Computed values

a-InGaZnO4 terminated by OH at an areal density of 6.9 nm⁻², band of the symmetric Si-O stretch of O bonded to Ga and Si (mixed with the Ga-O stretch of O bonded to Ga and Si; one mode per cell) at the reacting site after the step O-H* + O-SiH2(NEt2)* → (O)2SiH2* + HNEt2 (earlier: SiH2(NEt2)2 binds at O-H and loses NEt2 as HNEt2), slab model with a cell area of 1.2 nm² by GGA-PBEsol (remark: not checked against measurements; one small patch, and a learned potential made the glass; the product may have lower forms; rough, from few k-points) → IR band intensity per simulation cell (sum over both field directions parallel to the surface) 23 km/mol
CH3O adsorbed on Ru(0001) precovered with 1.3 hfac per nm², 1.59 nm² cell, hfac: hexafluoroacetylacetonate by RPBE//rev-vdW-DF2 (remark: the same calculation in rev-vdW-DF2 missed its lab check on clean surfaces) → formation energy relative to CH4(g), H2O(g) and H2(g) 1.02 eV
the gas-phase dissociative electron attachment e⁻ + Pt(OH)(hfac) → Pt(OH)⁻ + hfac, hfac: hexafluoroacetylacetonato by PBE0-D3(BJ)//ωB97X-D3(BJ) (remark: not checked against measurements) → thermochemical threshold at 0 K 1.85 eV
a-SiO2 surface at a free OH coverage of 1.4 per nm², one impact of a neutral 25 eV Kr atom, incident along the normal, aimed at a point 0.1 Å from the highest Si atom, on a line that passes 1.28 Å from O at the top and 1.96 Å from H 0.1 Å above the top, slab at 0 K by RPBE on r²SCAN geometries (remark: not checked against measurements; one trajectory, not a mean; a learned potential made the glass) → ΔE from the pre-impact slab and free projectile to the relaxed slab and everything that left it, at rest 4.13 eV
wurtzite GaN (P63mc), Li_Ga–Li_i complex, charge +1, spin 1, about Cs symmetry, nucleus: Li with 4 N at 1.96 to 2.15 Å, 1 Li at 2.09 Å and 3 Ga at 2.48 to 2.51 Å, part of the defect, 2.0 Å from the atom with the most spin by r²SCAN on HSE06 geometries → ⁷Li isotropic hyperfine coupling constant 2.87 MHz, ⁷Li dipolar hyperfine coupling T (A∥ = a_iso + 2T) 1.75 MHz, nuclear quadrupole coupling constant of lithium-7 0.21 MHz, ∫(ρ↑ − ρ↓) dV over the atom's Voronoi cell 0.031 electrons
amorphous In-Ga-Zn oxide (In:Ga:Zn = 10:1:1), O atom (bonded to 3 In and 1 Ga; 2.41 Å from the defect) at an O vacancy holding one H (charge +1; as H on metal; the missing O was bonded to 2 In and 1 Ga; nearest metals In at 1.8 Å, In at 2.2 Å, Ga at 2.8 Å, In at 3.2 Å and In at 3.6 Å) by LAK on r²SCAN geometries (remark: such values missed their lab check; a learned potential made the glass) → ¹⁷O quadrupole coupling C_Q (eQV_zz/h) -3.29 MHz
gaseous NiCl, name: nickel monochloride by G0W0@ωB97X-D3(BJ)//ωB97X-D3(BJ) (remark: not checked against measurements; an electronic state is unsure) → ionisation energy of occupied level 7, counted from the highest, degenerate levels grouped 11.1 eV, ionisation energy of occupied level 8, counted from the highest, degenerate levels grouped 11.4 eV, ionisation energy of occupied level 9, counted from the highest, degenerate levels grouped 11.7 eV, ionisation energy of occupied level 10, counted from the highest, degenerate levels grouped 12.5 eV, ionisation energy of occupied level 11, counted from the highest, degenerate levels grouped 23.1 eV
amorphous Ga-Zn oxide (Ga:Zn = 1:2), random O atom, defect-free by LAK with a full core hole on r²SCAN geometries (remark: such values missed their lab check; a learned potential made the glass) → mean O K-edge absorption onset over 56 sites (cross-section threshold 0.25 Mb, 1 eV broadening, calibrated to the measured ZnO peak) 532.33 eV, minimum O K-edge absorption onset over 56 sites (cross-section threshold 0.25 Mb, 1 eV broadening, calibrated to the measured ZnO peak) 531.37 eV, highest site-resolved O K-edge NEXAFS onset (56 sites, threshold of 0.25 Mb, spectra broadened by 1 eV and calibrated to the experimental peak of ZnO) 533.21 eV, 1σ spread in the O K-edge onset energy across 56 sites 0.35 eV, mean O K-edge onset energy of the 12 sites coordinated by 2 Ga and 1 Zn (at a cross section of 0.25 Mb, 1 eV broadening, aligned to the experimental ZnO peak) 532.50 eV, mean O K-edge onset energy of the 5 sites coordinated by 2 Ga and 2 Zn (at a cross section of 0.25 Mb, 1 eV broadening, aligned to the experimental ZnO peak) 532.55 eV
Ta on Ru's site in amorphous Ru72B28, mean over sites by RPBE on r²SCAN geometries (remark: the same calculation in r2SCAN missed its lab check; a learned potential made the glass; some hops differ from the host atom's; only 2 sites gave a value; sites were chosen for an easy hop of the host's atom) → activation energy of the vacancy hop relative to that of Ru itself (difference in barriers minus vacancy binding) -0.42 eV
amorphous In-Zn mixed oxide with a molar In-to-Zn ratio of 5:1, O atom (neighbours Zn at 1.98 Å (which has 4 O), In at 2.22 Å (5 O), In at 2.27 Å (6 O), In at 2.29 Å (5 O); 2.83 Å from the defect) at interstitial H (charge -1; as H on metal; nearest metals In at 1.7 Å, In at 2.5 Å, In at 3.1 Å, In at 3.3 Å and In at 3.4 Å) by r²SCAN ΔSCF (remark: not checked against measurements; a learned potential made the glass; usually not the lowest form at this charge; includes a lasting rearrangement of the glass; without the cell's charged background, about 0.2 eV higher per unit of positive charge) → O 1s chemical shift in binding energy, referenced to the average of all O sites in the defect-free film -0.01 eV
wurtzite AlN, Sc_Al–Y_Al complex, charge 0, atom: Sc with 5 N at 2.03 to 2.82 Å, part of the defect by r2SCAN meta-GGA → ground-state Bader charge of Sc 1.83 e
ordered GeSe0.25S0.75 (P-1), P_Se, chemically ordered alloy, elemental reservoirs (Δμi = 0 for all species) by r²SCAN+rVV10 with HSE06 band edges (remark: not checked against measurements) → midgap formation energy 0.80 eV, equilibrium charge state for a mid-gap Fermi level -1 e